Computed values

| crystal | symmetry | method | result |
|---|---|---|---|
| RbCuPdF5 | Pnma | DFT-r2SCAN | me* along b 23 m_e; electron effective mass along the c axis 24 m_e; electron effective mass me* along the a direction 28 m_e |
| Nb7Ru6B8 | P6/m | DFT-r2SCAN | shear modulus μ 170 GPa; Young's modulus of elasticity 427 GPa; Poisson coefficient 0.26; D_calc 9.08 g/cc; incompressibility K 291 GPa; universal anisotropy index A^U 0.18 |
| C24H16Cl4I2N4O4Ru2 | P-1 | r2SCAN+rVV10 | cell volume per atom 13.3 Å³ per atom |
| Ca3Ni6Si2 | Im-3m | DFT-r2SCAN | incompressibility K 105 GPa |
| SrRhIrB2 | I-4m2 | DFT-r2SCAN | interband part of Im ε(ω) at a photon energy of 3 eV 7.7; interband part of Im ε(ω) at a photon energy of 5 eV 6.8 |
| Ni2O(BO3) | Pnma | r2SCAN+U | average volume of nickel atoms by Bader partitioning 8.2 Å^3; average volume of boron atoms by Bader partitioning 1.5 Å^3; average volume of oxygen atoms by Bader partitioning 11.4 Å^3 |
| CdBeS2 | P-4m2 | DFT-r2SCAN | formation energy -0.92 eV per atom |
| Zr3Au4Sn4 | I-42m | DFT-r2SCAN | E_hull 0.0 meV/atom; E_coh per atom 4.50 eV per atom; D_calc 9.54 g/cc; ΔEf with SOC -0.549 eV per atom |